Simulation summary

When Li at the Cu(111)/Ru(0001) coincidence interface (replacing the most compressed Cu, coverage one solute atom per 0.72 nm², 13:12 matching of surface cells, rotation 16.1°, Ru strain -2.7% and -2.7%) is calculated with r2SCAN (remark: not checked against measurements; an idealized interface, with no sites tried inside the Ru), the segregation energy ΔE_seg from a bulk Cu substitutional site (negative if bound) is 0.00 eV.
We ran r2SCAN on an In atom (bonded to 6 O; 2.58 Å from the defect) at interstitial H (charge +1; as a hydroxyl; nearest metals Zn at 2.2 Å, Zn at 2.5 Å, In at 2.6 Å, In at 2.6 Å and In at 2.8 Å) in amorphous In-Zn mixed oxide with a molar In-to-Zn ratio of 1:2 (remark: not checked against measurements; a learned potential made the glass; without the cell's charged background, about 0.2 eV higher per unit of positive charge; with the core hole its sign may differ) and found that its initial-state chemical shift of the In 1s binding energy from its mean in the defect-free film is -0.41 eV and its ΔE_B(In 1s, initial state) with respect to the same site in the defect-free cell is 0.28 eV.
We ran rev-vdW-DF2 on a single Cl atom bound to the Si-terminated tetragonal WSi2(112) slab already carrying 7.2 N adatoms per nm² (A = 1.24 nm²) (remark: the surface itself rearranges) and found that its nearest-neighbour Cl_ads–Si_surf distance is 2.07 Å.
When H3PO4-assisted hydrolysis of the Si–Ge bond in the SiGe cluster model Si(GeH3)2(OH)-GeH3 in aqueous solution (with 3 extra water molecules treated explicitly, 1 mol L⁻¹ etchant, direct pathway involving no adduct) is calculated with LC-ωPBE-D3(BJ)/SMD//B3LYP-D4 (remark: this method missed its lab check), the ΔG of the reactant complex vs. separated reactants (25 °C) is 7.0 kJ mol⁻¹, the G_rel(TS1) for Si-O formation, Si-Ge scission and H transfer (T = 25 °C, separated reactants = 0) is 111.1 kJ mol⁻¹, the ΔG(separated reactants → intermediate) at 25 °C, with the bond cleaved and a new substituent on the central atom is 96.1 kJ mol⁻¹, the Gibbs free energy change from the isolated reactants to the second transition state (involving 2 H transfers) at 25 °C is 91.1 kJ mol⁻¹ and the Gibbs free energy of the product complex relative to the separated reactants at 25 °C is -46.5 kJ mol⁻¹.